- Ti2Cr2N3 in I4/mmm: PET-OMat-S (machine-learned potential) cell volume per atom 10.0 Å3/atom